DFT results

- aqueous [Zn(C2H4O7P2)(H2O)3]²⁻, distorted trigonal bipyramidal, singlet, ligand bound by 2 phosphoryl O, protonated at alcohol O; ligand, in any protonation state: 1-hydroxyethane-1,1-diphosphonate: ωB97M-V/SMD//B3LYP-D4 with no outer waters Wiberg bond order from Zn to the ligand's phosphoryl O 0.16, smallest Wiberg bond order among the Zn–OH2 bonds 0.11, maximum Zn–OH₂ Wiberg bond index 0.13